Calculated properties

With DFT (r2SCAN), we obtain for LaTiSi<sub>3</sub> in P6<sub>3</sub>/mmc a density of 4.660 g/cm³, a mean distance to the nearest neighbour of 2.596 Å, a lattice constant a of 6.153 Å, a lattice constant c of 5.891 Å and a mean distance from the Ti site to its 8 nearest neighbours of 2.693 Å. Calculations on SrAgSi<sub>3</sub> in I4mm with hybrid DFT (HSE06) (remark: without LO-TO splitting) yield a top optical phonon of 358 cm-1. Calculations on ordered Zr<sub>0.5</sub>Ti<sub>1.5</sub>C in Pm with N12 yield a volume of 13.7 Å³/atom. With hybrid DFT (HSE06), we obtain for YPt<sub>2</sub>Li in I4/mmm (in the YPt<sub>2</sub>Cu lattice) a density of states within about 0.2 eV of the Fermi level of 0.374 states/eV per atom and a mean Fermi velocity of 6.531 10⁵ m/s. With WC, we obtain for Ta<sub>5</sub>W in Cmmm a density of states within about 0.4 eV of the Fermi level of 1.112 states/eV per atom. Calculations on YCuSnSe<sub>2</sub>S in Cc with SevenNet-l3i5 (machine-learned potential) yield a volume of 24.0 Å³/atom. With DFT-PBEsol, we obtain for Sr<sub>2</sub>Co<sub>3</sub>Ge in R-3m a volume of 16.9 Å³/atom. With PET-OMAD-S (machine-learned potential), we obtain for MgHg3S2Se2 in R-3m (remark: without LO-TO splitting) a top optical phonon of 250 cm-1.